SrIrAs2 [Cmcm]
functional: DFT-r2SCAN
mean imaginary part of the interband dielectric function from 800 to 2500 nm: 23

YNiRh2Ga4 [R-3m]
functional: DFT-r2SCAN
width of the energy range where the principal components of Re ε differ in sign: 0.00 eV
mean imaginary part of the interband dielectric function from 800 to 2500 nm: 39

Eu(BH4)3 [Fm-3c]
functional: r2SCAN shifted to the HSE06 gap
long-wavelength limit of the optical refractive index n∞: 1.64
electronic contribution to the dielectric constant: 2.70
real part of the complex refractive index at 589 nm: 1.73
direct absorption onset at α = 1 μm⁻¹: 2.68 eV
calculated offset of the absorption onset above the band gap: 0.05 eV
direct absorption onset at α = 10 μm⁻¹: 2.71 eV

RbNaHfCl6 [P-31c]
functional: r2SCAN+rVV10
formation energy from the elements: -2.24 eV atom⁻¹

SrAgAuIn [R3m]
functional: DFT-r2SCAN
g(EF): 0.44 per eV per atom

BaVAsO6 [P312]
functional: DFT-r2SCAN
calculated smallest direct band-gap energy Eg,dir: 1.77 eV

NdAuGe [P63mc]
functional: DFT-r2SCAN
cell volume per atom: 22.7 Å³/atom

IrAl4Ge [I41/amd]
functional: DFT-r2SCAN
remark: metallic, and in good metals electrons carry most of the heat
κel at 300 K from the Wiedemann–Franz relation: 43 W/m·K
B/G ratio: 1.93
compressional wave velocity: 5.65 km s⁻¹
S-wave velocity VS: 3.13 km s⁻¹
average sound velocity: 3.48 km s⁻¹
Debye temperature: 398 K
κ_min: 0.98 W/m·K

CaTaBO5 [C2/c]
functional: DFT-r2SCAN
band gap pressure coefficient: 13.7 meV/GPa
calculated hydrostatic deformation potential of the gap (dE_g/dlnV): -2.15 eV
calculated volume deformation potential of the minimum direct band gap: -1.56 eV
bulk modulus under hydrostatic loading: 157 GPa

Ag3CuRh2O6 [C2/m]
functional: r2SCAN+U
partial DOS of Ag 4d states at EF per eV and Ag atom: 0.055
partial DOS of Cu 3d states at EF per eV and Cu atom: 0.20
partial DOS of Rh 4d states at EF per eV and Rh atom: 0.55
partial DOS of O 2p states at EF per eV and O atom: 0.12

Na2RhNpSe4 [P2/m]
functional: DFT-r2SCAN
energy offset ΔE to the next same-spin valence band: 0.24 eV

Ti5CoNi4 [P4/mmm]
functional: DFT-r2SCAN
3d orbital population per Ti atom (occupied states): 2.9
DOS-weighted average of E − EF over occupied Ti 3d states: -2.27 eV
3d orbital population per Co atom (occupied states): 7.8
DOS-weighted average of E − EF over occupied Co 3d states: -2.67 eV
3d orbital population per Ni atom (occupied states): 8.8
DOS-weighted average of E − EF over occupied Ni 3d states: -2.49 eV